Computed values

Crystal & Symmetry & Functional & Remark & Formation energy referenced to the Cmcm phases of BaScCuTe3 and BaScCuSe3 [meV atom⁻¹] \\
\hline
Ba2Sc2Cu2Te3Se3 & Cm & BEEF-vdW & doubtful: it includes the strain energy of another functional's geometry & 21.22 \\